the surface reaction SiH3CH3_ad → SiH2CH3_ad + H_ad on Si-terminated MoSi2(112) (tetragonal phase) in the presence of 12.1 coadsorbed O per nm² (in-plane cell area 1.24 nm²) was studied in optB88-vdW//rev-vdW-DF2 (remark: the same calculation in rev-vdW-DF2 missed its lab check on clean surfaces' barriers; the surface itself rearranges; the layer has a lower arrangement that the search missed; may include a further rebuilding of the surface), where its energy barrier for the surface reaction from the adsorbed initial state equals 1.40 eV and its reverse activation barrier from the separately adsorbed products equals 1.27 eV.